Calculated properties

Calculations on Hg2I3Cl (Pmm2) with r2SCAN+rVV10 yield a mean electron mass of 0.23 electron masses.

With DFT (r2SCAN), we obtain for dysprosium copper sulfide (DyCu3S3) (No. 148) a mean electron mass of 0.79 electron masses.